Calculated properties

magnesium aluminium oxide spinel [Fd-3m, cubic]
functional: r²SCAN+D3(BJ)
lowest optical phonon at the zone centre (negative if imaginary): 266.3 cm⁻¹
mean electronic relative permittivity: 2.897
long-wavelength refractive index (mean over directions): 1.702
birefringence (extraordinary less ordinary index): 0.000
experiment: electronic permittivity = 3 (from n squared), refractive index = 1.72 (mean index)

ordered Mg$_{0.2}$Zn$_{0.8}$Se [I-4m2, tetragonal]
functional: SCAN
calculated smallest direct gap: 1.992 eV

CdZn$_{2}$In$_{2}$O$_{6}$ [R3m, rhombohedral], P = 5 GPa
functional: GGA-PBEsol
remark: without LO-TO splitting
highest zone-center phonon frequency: 697 cm-1

B19 TiAu martensite, -3% biaxial strain in (100), no Poisson relaxation
functional: PET-OMat-S (machine-learned potential)
lowest optical phonon at the zone centre (negative if imaginary): 77.57 cm⁻¹

TaRhCo$_{4}$ [F-43m, cubic]
functional: DFT-LDA
remark: doubtful: it includes the strain energy of another functional's geometry
formation energy: -0.17 eV/atom

Ag2ScGaSSe3 [P1]
functional: HSE
calculated band gap: 2.48 eV

Hf$_{2}$V$_{3}$Mn [R-3m, rhombohedral]
functional: RPA@r²SCAN
formation energy: -0.14 eV/atom

ordered Cs$_{0.5}$K$_{0.5}$NaTe [P4mm, tetragonal]
functional: MS0
hole mass (harmonic mean over directions): 1.081 m_e

ordered Mg$_{0.5}$Cd$_{0.5}$Se$_{0.5}$Te$_{0.25}$S$_{0.25}$ [P1, triclinic]
functional: r²SCAN
density: 4.358 g/cm³
mean distance to the nearest neighbour: 2.562 Å
lattice constant a: 6.087 Å
lattice constant b: 6.090 Å
lattice constant c: 7.431 Å
mean distance from Te to its 4 nearest neighbours: 2.778 Å

CdHgZn2Se4 [I-4]
functional: PET-OMAD-S (machine-learned potential)
lowest optical phonon at the zone centre (negative if imaginary): 39.74 cm⁻¹

Ti$_{3}$Fe$_{2}$Ga [P4/mmm, tetragonal]
functional: MACE-MPA-0 (machine-learned potential)
formation energy: -0.40 eV/atom

Ga$_{3}$Al$_{3}$TeSe$_{2}$S$_{3}$ [P31m, trigonal], +1% (0001) biaxial strain
functional: DFT-LDA
energy relative to the unstrained cell: 1.573 meV/atom
mean in-plane stress, positive in tension: 1.126 GPa

MgCdZnO3 [R3m]
functional: SevenNet-l3i5+D3(BJ) (machine-learned potential)
formation energy: -1.69 eV/atom

Sc$_{2}$Co$_{3}$Ga [R-3m, rhombohedral], +0.5% uniaxial deformation along [1-100]
functional: HSE
remark: without LO-TO splitting
highest zone-center phonon frequency: 364 cm-1

Na$_{2}$HfTeO$_{6}$ [R-3, rhombohedral]
functional: r²SCAN
calculated band gap: 3.72 eV

ordered In$_{0.5}$Al$_{0.5}$P$_{0.5}$Sb$_{0.5}$ [Pmm2, orthorhombic]
functional: r²SCAN
remark: without LO-TO splitting
highest zone-center phonon frequency: 381 cm-1

FrLuSe2 [R-3m]
functional: r²SCAN+SOC
volume: 32.0 Å³/atom

CsBaHgSb [F-43m]
functional: PET-MAD-S 1.6+D3(BJ) (machine-learned potential)
formation energy: -0.74 eV/atom

Sc$_{3}$InAl$_{2}$N$_{6}$ [P-3m1, trigonal]
functional: r²SCAN
formation energy: -1.49 eV/atom

BaMgGaSn$_{2}$ [I-4m2, tetragonal]
functional: r²SCAN
formation energy: -0.46 eV/atom

Mg$_{2}$CdZn$_{3}$O$_{6}$ [P3m1, trigonal], +1.6% (10-10) biaxial strain
functional: r²SCAN
energy relative to the unstrained cell: 4.805 meV/atom
mean in-plane stress, positive in tension: 4.629 GPa

TiW$_{5}$ [P-3m1, trigonal]
functional: GGA-PBEsol
phonon-limited resistivity at 300 K: 5.0 μΩ cm

HfSTe [P3m1]
functional: r²SCAN+D3(BJ)
lowest optical phonon at the zone centre (negative if imaginary): 18.05 cm⁻¹

ZrPtCoZn [I-4m2, tetragonal]
functional: GGA-PBEsol
elastic Debye temperature: 268.8 K

AlB$_{2}$P$_{2}$As [I-4m2, tetragonal], +1% (001) biaxial strain
functional: evGW0@r²SCAN
calculated band gap: 1.59 eV

Sc2Zr2CoNiZn2 [I4mm]
functional: r²SCAN+SOC
remark: doubtful: the average over energy may be far from the value at the Fermi level itself, and can even change the other way
density of states within about 0.2 eV of the Fermi level: 0.746 states/eV per atom

ErMnNi$_{4}$ [F-43m, cubic]
functional: HSE
calculated band gap: 0.00 eV

zinc blende ZnS, -1% (111) biaxial strain
functional: PET-MAD-S 1.6 (machine-learned potential)
energy relative to the unstrained cell: 1.837 meV/atom
mean in-plane stress, positive in tension: -1.557 GPa

ordered Al$_{0.25}$In$_{0.375}$Ga$_{0.375}$N [P3m1, trigonal]
functional: HSE
density: 5.925 g/cm³
mean distance to the nearest neighbour: 1.965 Å
lattice constant a: 3.291 Å
lattice constant c: 21.50 Å
mean distance from the Al site to its 4 nearest neighbours: 1.951 Å

La$_{2}$Cr$_{2}$O$_{3}$S$_{2}$ [I4/mmm, tetragonal]
functional: WC
remark: not the ground state
net magnetic moment: 0.86 μB/atom

NaKSe [P4/nmm, tetragonal]
functional: vdW-DF-cx
remark: without LO-TO splitting
highest zone-center phonon frequency: 199 cm-1

Cu$_{2}$In$_{3}$ [P-3m1, trigonal], in the Ni$_{2}$In$_{3}$ lattice
functional: SCAN
density of states within about 0.2 eV of the Fermi level: 0.319 states/eV per atom